Q: What does DFT-r2SCAN give for Y2FeZnC (P4/mmm, tetragonal)?
A: The plasma frequency is 2.64 eV, the rms Fermi velocity is 2.83 ×10⁵ m/s, the resistivity times mean free path is 22.8 ×10⁻¹⁶ Ω m², the lowest plasma frequency is 2.11 eV, the highest plasma frequency is 2.86 eV and the resistivity times mean free path along best axis is 19.6 ×10⁻¹⁶ Ω m².

Task: estimate the DFT-r2SCAN result for PdAu3Zn6 (P21/m, monoclinic).
Answer: plasma frequency 6.89 eV, rms Fermi velocity 10.4 ×10⁵ m/s, resistivity times mean free path 11.4 ×10⁻¹⁶ Ω m², lowest plasma frequency 5.56 eV, highest plasma frequency 8.19 eV and resistivity times mean free path along best axis 8.39 ×10⁻¹⁶ Ω m²

Task: estimate the DFT-r2SCAN result for VGaAl (Cmmm, orthorhombic).
Answer: mean Bader basin volume (V) 12.5 Å³, mean Bader basin volume (Ga) 20.6 Å³ and mean Bader basin volume (Al) 12.9 Å³

Task: estimate the DFT-r2SCAN result for V3PdC (C2/m, monoclinic).
Answer: plasma frequency 2.02 eV, rms Fermi velocity 1.58 ×10⁵ m/s, resistivity times mean free path 20.8 ×10⁻¹⁶ Ω m², lowest plasma frequency 1.63 eV, highest plasma frequency 2.47 eV and resistivity times mean free path along best axis 15.3 ×10⁻¹⁶ Ω m²

Q: What does DFT-r2SCAN give for BaMgAu2Al2 (P-3m1, trigonal)?
A: The quadrupole coupling size (Mg) is 3.79 MHz, the highest NQR line (Mg) is 1.14 MHz, the field gradient Vzz (Al) is 1.77 ×10²¹ V/m², the field gradient's asymmetry (Al) is 0.00, the quadrupole coupling size (Al) is 6.27 MHz and the highest NQR line (Al) is 1.88 MHz.

Task: estimate the DFT-r2SCAN result for Pb3O4 (Pbam, orthorhombic).
Answer: electron density of states mass 0.96 m_e, effective density of conduction states at 300 K 2.4e+19 per cm³, distance to the next conduction band 0.00 eV, hole mass 0.58 m_e, hole density of states mass 0.58 m_e and effective density of valence states at 300 K 1.1e+19 per cm³

Q: What does DFT-r2SCAN give for La3Cu2In (P4/mmm, tetragonal)?
A: The quadrupole coupling size (In) is 191 MHz and the highest NQR line (In) is 31.9 MHz.

Task: estimate the DFT-r2SCAN result for BaIn2Ga2 (I4/mmm, tetragonal).
Answer: interband ε2 (3 eV) 17 and interband ε2 (5 eV) 4.6

Q: What does DFT-HSE06 give for CuTeF6 (C2/c, monoclinic)?
A: The calculated band gap is 3.08 eV.

Task: estimate the DFT-r2SCAN result for MgPd2Sn (Fm-3m, cubic).
Answer: reflectance (450 nm) 33 %, reflectance (550 nm) 23 %, reflectance (633 nm) 74 % and reflectance (650 nm) 80 %

Q: What does r²SCAN+U give for orthorhombic La2CoO4?
A: The energy above hull is 13 meV/atom and the density is 6.83 g/cm³.

Task: estimate the r²SCAN+rVV10 result for NaYPuBr6 (P-31c, trigonal).
Answer: sizes of spin moments (with spin-orbit coupling, Pu) 5.25 μB and net spin moment (with spin-orbit coupling) 5.86 μB per formula unit